Calculated properties

crystal & space group & method & remark & result \\
\hline
VAsTe$_4$ & C2/m & r²SCAN+rVV10 & - & ω$_p$ 2.87 eV; root mean square (RMS) electron velocity on the Fermi surface 5.47 ×10⁵ m/s; product of resistivity and mean free path 37.2 ×10⁻¹⁶ Ω m²; ħω_p,min 1.23 eV; largest intraband plasma frequency 4.59 eV; ρλ product along the best axis 16.0 ×10⁻¹⁶ Ω m² \\
nickel(III) chloride & P312 & r²SCAN+U+rVV10 & - & computed band-gap energy 0.8 eV \\
CsPt2S3 & R-3m & r²SCAN+rVV10 & - & elastic tensor component C$_{11}$ 96.7 GPa; elastic tensor component C$_{12}$ 34.5 GPa; elastic tensor component C$_{13}$ 20.4 GPa; elastic tensor component C$_{33}$ 42.8 GPa; elastic tensor component C$_{44}$ 10.1 GPa; elastic tensor component C$_{14}$ -2.5 GPa \\
Sr5Ge3F & I4/mcm & DFT-r2SCAN & - & net spin moment 0.1 μB/atom \\
C$_7$H$_8$N$_4$S & P2$_1$ & r²SCAN+rVV10 & - & average partial charge on carbon by Bader partitioning 0.47 e; average partial charge on hydrogen by Bader partitioning 0.12 e; average partial charge on nitrogen by Bader partitioning -1.06 e; average partial charge on sulfur by Bader partitioning 0.00 e \\
SrIrPt & Imma & DFT-r2SCAN & - & elastic tensor component C$_{11}$ 239 GPa; elastic tensor component C$_{12}$ 101 GPa; elastic tensor component C$_{13}$ 127 GPa; elastic tensor component C$_{22}$ 228 GPa; elastic tensor component C$_{23}$ 96.0 GPa; elastic tensor component C$_{33}$ 214 GPa \\
Y$_6$ON$_5$ & C2/m & DFT-r2SCAN & - & formation energy per atom -2.2 eV atom⁻¹ \\
LaIr$_2$Al$_2$ & P4/nmm & DFT-r2SCAN & - & bulk modulus B 139 GPa \\
Ni$_3$Zn$_2$Al$_8$ & Cmmm & DFT-r2SCAN & - & worst-axis ρ$_{0λ}$ 15.8 ×10⁻¹⁶ Ω m² \\
RbNaInBr3 & P21/m & r²SCAN+rVV10 & - & nearest-neighbour bond length d(Na–Br) 2.81 Å; nearest-neighbour bond length d(In–Br) 2.88 Å; nearest-neighbour bond length d(Rb–Br) 3.41 Å \\
HfZrAg4 & P4/mmm & DFT-r2SCAN & elastically unstable & elastic tensor component C$_{11}$ 133 GPa; elastic tensor component C$_{12}$ 143 GPa; elastic tensor component C$_{13}$ 98.8 GPa; elastic tensor component C$_{33}$ 181 GPa; elastic tensor component C$_{44}$ 60.7 GPa; elastic tensor component C$_{66}$ 98.2 GPa \\
ScZrTe & P4/nmm & DFT-r2SCAN & - & d$_{NN}$(Zr–Zr) 2.91 Å; nearest-neighbour bond length d(Sc–Te) 2.92 Å \\
VMoB$_2$ & Pmc2$_1$ & DFT-r2SCAN & - & vanadium electric field gradient (V$_{zz}$) 0.63 ×10²¹ V/m²; η of the EFG at V 0.29; unsigned quadrupole coupling constant (QCC) of V 0.793 MHz; highest NQR transition frequency for V 0.169 MHz; molybdenum electric field gradient (V$_{zz}$) 2.27 ×10²¹ V/m²; η of the EFG at Mo 0.43 \\
K3SnSe3 & P21/c & r²SCAN+rVV10 & - & mean atoms-in-molecules (AIM) basin volume for K 22.9 Å^3; mean atoms-in-molecules (AIM) basin volume for Sn 23.3 Å^3; mean atoms-in-molecules (AIM) basin volume for Se 45.4 Å^3 \\
Mn$_5$Co$_6$Ga & Cmmm & DFT-r2SCAN & - & gallium electric field gradient (V$_{zz}$) 0.27 ×10²¹ V/m²; η of the EFG at Ga 0.70; unsigned quadrupole coupling constant (QCC) of Ga 1.11 MHz; highest NQR transition frequency for Ga 0.596 MHz \\
dinickel germanide & P6$_3$/mmc & DFT-r2SCAN & - & average partial charge on nickel by Bader partitioning -0.08 e; average partial charge on germanium by Bader partitioning 0.16 e \\